Relaxed structures from a DFT study of the gas-phase ligand exchange Mo((CH3)3CN)2(N(CH3)2)2 + AlH3 → MoH((CH3)3CN)2(N(CH3)2) + AlH2(N(CH3)2)

They can include metastable forms and fragments. Learned potentials proposed many of the starting structures.

The products' complex (1 Al, 12 C, 33 H, 1 Mo and 4 N atoms, singlet), relaxed in ωB97X-D3(BJ):
51
pbc="F F F"
Mo 0.413 0.333 -0.296
C -1.348 -2.81 -0.094
H -0.728 -3.016 0.792
H -2.029 -1.981 0.148
H -1.945 -3.708 -0.318
C -0.467 -2.434 -1.291
C 0.528 -3.56 -1.605
H -0.004 -4.489 -1.864
H 1.173 -3.277 -2.451
H 1.174 -3.757 -0.735
C -1.331 -2.117 -2.518
H -2.023 -1.293 -2.29
H -0.697 -1.807 -3.363
H -1.915 -3.002 -2.819
N 0.299 -1.245 -0.966
C -3.387 0.974 -0.359
H -3.445 -0.114 -0.512
H -3.056 1.437 -1.301
H -4.394 1.347 -0.114
C -2.398 1.305 0.767
C -2.8 0.585 2.063
H -3.801 0.909 2.389
H -2.085 0.81 2.869
H -2.816 -0.504 1.91
C -2.332 2.823 0.993
H -3.315 3.222 1.291
H -2.013 3.328 0.069
H -1.605 3.059 1.786
N -1.093 0.832 0.378
C 1.353 1.274 2.453
H 1.434 2.246 1.947
H 0.332 1.188 2.859
H 2.076 1.273 3.288
N 1.636 0.174 1.518
C 1.427 -1.114 2.194
H 2.049 -1.18 3.105
H 1.704 -1.936 1.522
H 0.37 -1.238 2.488
C 2.817 0.707 -2.217
H 3.83 1.076 -2.465
H 2.118 1.052 -2.997
H 2.831 -0.391 -2.227
N 2.397 1.19 -0.894
C 2.389 2.658 -0.887
H 2.055 3.044 0.087
H 1.706 3.048 -1.661
H 3.401 3.062 -1.071
Al 3.31 0.388 0.587
H 3.866 -1.052 0.179
H 4.251 1.438 1.348
H 0.089 1.239 -1.711

An intermediate (1 Al, 12 C, 33 H, 1 Mo and 4 N atoms, singlet), relaxed in ωB97X-D3(BJ):
51
pbc="F F F"
Mo 0.65 0.529 0.134
C 1.889 -2.464 -2.15
H 2.159 -1.672 -2.865
H 1.853 -3.428 -2.683
H 2.673 -2.517 -1.38
C 0.531 -2.152 -1.506
C 0.185 -3.207 -0.446
H 0.127 -4.206 -0.906
H 0.958 -3.225 0.338
H -0.782 -2.984 0.028
C -0.563 -2.064 -2.578
H -0.302 -1.292 -3.318
H -1.531 -1.804 -2.125
H -0.668 -3.027 -3.102
N 0.642 -0.871 -0.85
C -2.921 1.504 1.88
H -2.386 2.067 2.66
H -3.922 1.242 2.259
H -3.044 2.161 1.005
C -2.134 0.242 1.497
C -1.949 -0.665 2.724
H -1.351 -1.549 2.456
H -2.927 -1.001 3.104
H -1.428 -0.127 3.53
C -2.86 -0.524 0.383
H -2.966 0.103 -0.515
H -2.29 -1.422 0.107
H -3.864 -0.832 0.714
N -0.817 0.634 1.047
C 0.214 3.399 -0.399
H 1.149 3.468 0.18
H 0.159 4.29 -1.048
H -0.634 3.409 0.306
N 0.211 2.166 -1.201
C -1.03 2.039 -1.967
H -1.027 1.093 -2.524
H -1.129 2.871 -2.688
H -1.907 2.052 -1.299
C 3.244 -0.33 1.349
H 4.057 0.205 1.875
H 3.49 -0.356 0.281
H 3.226 -1.372 1.726
N 1.968 0.33 1.572
C 1.665 0.438 2.989
H 2.491 0.949 3.519
H 1.534 -0.558 3.457
H 0.747 1.018 3.143
Al 1.88 1.934 -2.146
H 2.59 3.351 -2.364
H 1.666 0.97 -3.403
H 2.475 1.188 -0.799

An intermediate (1 Al, 12 C, 33 H, 1 Mo and 4 N atoms, singlet), relaxed in ωB97X-D3(BJ):
51
pbc="F F F"
Mo -0.212 -0.439 0.154
C -0.447 1.525 -3.288
H -0.717 2.35 -3.966
H -0.673 0.571 -3.788
H 0.637 1.565 -3.098
C -1.223 1.636 -1.967
C -0.884 2.951 -1.254
H -1.393 3 -0.28
H 0.2 3.026 -1.082
H -1.2 3.814 -1.862
C -2.735 1.543 -2.219
H -3.282 1.596 -1.264
H -3.078 2.368 -2.865
H -2.985 0.589 -2.708
N -0.84 0.521 -1.134
C 3.295 0.421 2.095
H 2.798 0.089 3.019
H 3.733 -0.459 1.599
H 4.111 1.111 2.364
C 2.285 1.113 1.168
C 1.648 2.316 1.877
H 2.421 3.05 2.154
H 0.914 2.805 1.22
H 1.128 1.989 2.79
C 2.96 1.541 -0.141
H 2.228 2.013 -0.812
H 3.772 2.259 0.058
H 3.383 0.666 -0.657
N 1.244 0.158 0.857
C -0.263 -2.586 -1.964
H -1.101 -1.942 -2.263
H 0.472 -2.6 -2.794
H -0.647 -3.62 -1.851
N 0.344 -2.1 -0.743
C 1.499 -2.879 -0.35
H 1.237 -3.938 -0.155
H 2.267 -2.875 -1.15
H 1.952 -2.467 0.561
C -2.642 -2.131 0.796
H -3.172 -1.317 0.28
H -2.313 -2.868 0.043
H -3.358 -2.622 1.478
N -1.492 -1.598 1.537
C -0.78 -2.669 2.241
H 0.102 -2.258 2.753
H -0.448 -3.447 1.535
H -1.432 -3.141 2.998
Al -1.836 0.016 2.498
H -3.392 0.367 2.531
H -1.146 0.877 1.239
H -0.936 0.11 3.809
